DFT results

- RuGd<sub>7</sub>I<sub>12</sub> (R-3): TASK (remark: doubtful) maximum local spin moment 7.073 Bohr magnetons